Simulation summary

We ran r²SCAN with spin–orbit coupling on holes in Au3NbTe2Se2 [Cmm2] (remark: The undoped crystal's own electrons and holes change the coefficient by 10 μV/K or more up to 10¹⁸ per cm³ at 900 K, and the second set's often at heavier doping and lower temperature too. Those values hang on the gap, and on giving electrons and holes the same relaxation time. r2SCAN usually makes a gap too narrow. HSE06 gives these bands a gap of 1.46 eV) and found that its Seebeck coefficient at 600 K (doping 1e+18 per cm³) is 493 μV/K, its Seebeck coefficient at 600 K (doping 1e+19 per cm³) is 303 μV/K, its Seebeck coefficient at 600 K (doping 1e+20 per cm³) is 164 μV/K and its Seebeck coefficient at 600 K (doping 1e+21 per cm³) is 89 μV/K.